Formula & Space group & System & Functional & Remark & γ$_{surf}$ [J m-2] \\
\hline
hafnium gallium carbide Hf$_4$GaC$_2$ & #63 & (001) face & DFT-r2SCAN & - & 2.2 \\
Mg$_2$InSbN$_4$ (120) & #31 & - & DFT-r2SCAN & - & 1.4 \\
Pd-Pt-Bi compound Pd$_4$Pt$_4$Bi & #139 & (211) face & r²SCAN+rVV10 & - & 1.9 \\
niobium iron osmium antimonide Nb$_4$FeOs$_3$Sb$_4$ & #215 & (221) face, without spin polarization & DFT-r2SCAN & may be polar & 2.1 \\